DFT results

r²SCAN gives Mn5AgGe4 in Cm, monoclinic a calculated density of 7.20 g/cm^3, a signed distance to the hull of all other phases (positive above) of 78 meV per atom, an atomization energy per atom of 3.53 eV per atom and a density of states at the Fermi energy of 0.45 per eV per atom. r2SCAN+rVV10 predicts that MgB2C2 in Cmce, orthorhombic has a calculated density of 2.45 g/cm^3, a signed distance to the hull of all other phases (positive above) of -115 meV per atom and an atomization energy per atom of 6.19 eV per atom. r2SCAN+rVV10 gives TiSn2SiS6 in P1 (no spin) a calculated density of 3.63 g/cm^3 and an atomization energy per atom of 4.34 eV per atom. r2SCAN+rVV10 predicts that CsBi2VO6 in Cc has a calculated density of 6.60 g/cm^3, a signed distance to the hull of all other phases (positive above) of 24 meV per atom and an atomization energy per atom of 4.75 eV per atom. r2SCAN+rVV10 predicts that PdGeAs2 in Pbcn (no spin) has a calculated density of 7.18 g/cm^3, an atomization energy per atom of 3.88 eV per atom and a density of states at the Fermi energy of 0.114 per eV per atom. r²SCAN predicts that MgGa2GeN4 in Cmc21, orthorhombic has a calculated density of 5.26 g/cm^3, a signed distance to the hull of all other phases (positive above) of 2 meV per atom and an atomization energy per atom of 4.49 eV per atom. r2SCAN+rVV10 predicts that Ga3Te2 in R-3m, rhombohedral has a calculated density of 5.41 g/cm^3, a signed distance to the hull of all other phases (positive above) of 25 meV per atom, an atomization energy per atom of 3.13 eV per atom and a density of states at the Fermi energy of 0.06 per eV per atom. r²SCAN predicts that Mg2RhAs in P63/mmc has a calculated density of 5.44 g/cm^3, an atomization energy per atom of 3.46 eV per atom and a density of states at the Fermi energy of 0.285 per eV per atom. r²SCAN gives Ca2RuIn in R-3m, rhombohedral a calculated density of 4.60 g/cm^3, a signed distance to the hull of all other phases (positive above) of 80 meV per atom, an atomization energy per atom of 3.49 eV per atom and a density of states at the Fermi energy of 0.96 per eV per atom. r2SCAN+rVV10 gives Be3P2 (triberyllium diphosphide) in Pn-3m, cubic a calculated density of 2.27 g/cm^3 and an atomization energy per atom of 3.89 eV per atom. Experiment gives Be3P2 (Mn2O3 type, Ia-3) a density of 2.234 g/cm³. r²SCAN predicts that Hf5Ti2B2 in P21, monoclinic has a calculated density of 10.82 g/cm^3, a signed distance to the hull of all other phases (positive above) of 80 meV per atom, an atomization energy per atom of 6.27 eV per atom and a density of states at the Fermi energy of 0.63 per eV per atom. r2SCAN+rVV10 predicts that C3Sb4 in P6/m, hexagonal has a calculated density of 5.61 g/cm^3, a signed distance to the hull of all other phases (positive above) of 691 meV per atom, an atomization energy per atom of 4.21 eV per atom and a density of states at the Fermi energy of 0.37 per eV per atom. r²SCAN predicts that Ca4AuSb3 in I-42d, tetragonal has a calculated density of 5.23 g/cm^3, a signed distance to the hull of all other phases (positive above) of 48 meV per atom, an atomization energy per atom of 3.49 eV per atom and a density of states at the Fermi energy of 0.02 per eV per atom. r2SCAN+U gives LiFeAsO4 in I-4 a calculated density of 3.62 g/cm^3. r2SCAN+rVV10 predicts that HgCdTe2 in R3m, rhombohedral has a calculated density of 6.80 g/cm^3, a signed distance to the hull of all other phases (positive above) of 4 meV per atom and an atomization energy per atom of 2.10 eV per atom. r²SCAN predicts that Co2AsP in P21/m, monoclinic has a calculated density of 7.54 g/cm^3, a signed distance to the hull of all other phases (positive above) of 57 meV per atom and a density of states at the Fermi energy of 0.31 per eV per atom. r2SCAN+rVV10 gives InTaF8 in P321, trigonal a calculated density of 5.62 g/cm^3, a signed distance to the hull of all other phases (positive above) of 2 meV per atom and an atomization energy per atom of 5.03 eV per atom. r2SCAN+U+rVV10 predicts that NiSn2O5 in Cmcm, orthorhombic has a calculated density of 6.10 g/cm^3 and a signed distance to the hull of all other phases (positive above) of 120 meV per atom. r²SCAN gives Ta2ON2 in Ibca, orthorhombic a calculated density of 11.57 g/cm^3, a signed distance to the hull of all other phases (positive above) of 367 meV per atom, an atomization energy per atom of 7.15 eV per atom and a density of states at the Fermi energy of 0.37 per eV per atom. r²SCAN predicts that CuCl2 (copper dichloride) in I41/a, tetragonal has a calculated density of 3.38 g/cm^3, a signed distance to the hull of all other phases (positive above) of 29 meV per atom and an atomization energy per atom of 2.89 eV per atom. Measurements on CuCl2 (C2/m) find a cohesive energy of 192.4 kcal/mol (298 K). Measurements on CuCl2 (phase not stated) find a density of 3.4 g/cm³ (monoclinic). r²SCAN predicts that TmCrGe in Pnma has a calculated density of 8.37 g/cm^3, a signed distance to the hull of all other phases (positive above) of -16 meV per atom and a density of states at the Fermi energy of 0.18 per eV per atom. r²SCAN gives Ca5VP4 in Pmc21 a calculated density of 2.61 g/cm^3, a signed distance to the hull of all other phases (positive above) of 148 meV per atom and an atomization energy per atom of 3.98 eV per atom. r²SCAN gives FeTe (ferrous telluride) in P63/mmc, hexagonal a calculated density of 7.28 g/cm^3. In the lab, FeTe (tetragonal, P4/nmm) shows a density of 6.8 g/cm³ (298 K). r²SCAN gives Cr2TiCN2 in P-3m1, trigonal a calculated density of 5.74 g/cm^3, a signed distance to the hull of all other phases (positive above) of 49 meV per atom and an atomization energy per atom of 5.70 eV per atom.